Ga2InP3 (010) surface in Imm2, t_film = 11.8 Å | DFT (PBE) | ionisation energy: 5.23 eV
H4MgCdO4 in C2/m, nanosheet, 1 ML | HSE06@PBE | ionisation energy: 5.51 eV
rock-salt ScN (001) surface in Fm-3m, t_film = 20.3 Å | HSE03 | ionisation energy: 4.03 eV
galena (PbS), (001) face, t_film = 15.0 Å | SCAN | ionisation energy: 4.62 eV [lab value: PbS (Fm-3m): ionisation energy = 5 eV (photoemission threshold)]
ZrO2, (100) film, about 7 Å thick, with Se for the outermost O | DFT (PBE) | ionisation energy: 5.43 eV
In4AlP3As2 in R3m, (11-20) surface, 4.2 Å film | HSE03 | ionisation energy: 5.72 eV
Ga2InAs2Sb (11-20) surface in P3m1, t_film = 4.3 Å | DFT (PBE) | ionisation energy: 5.10 eV
NbS2Cl2 in C2/m, nanosheet, 2 layers thick | HSE06 hybrid DFT | ionisation energy: 6.17 eV
ZrPI, neutral Zr_I in a sheet, supercell of 36 atoms | PBE0@PBE (remark: doubtful) | ionisation energy: 5.38 eV
zinc-blende CdS in F-43m, (110) surface, 18.5 Å film | r2SCAN meta-GGA | ionisation energy: 6.25 eV [lab value: CdS (phase not stated): ionisation energy = 6.7 eV (single crystal, (110) face, 1x1 surface)]
PtSnS2Se2 in Pm, nanosheet, 1 ML | rev-vdW-DF2 (remark: doubtful) | ionisation energy: 6.10 eV
stishovite (SiO2) in P42/mnm, (100) face, t_film = 10.5 Å | RPBE+D3 | ionisation energy: 8.49 eV [lab value: SiO2 (amorphous): ionisation energy = 9.4 eV]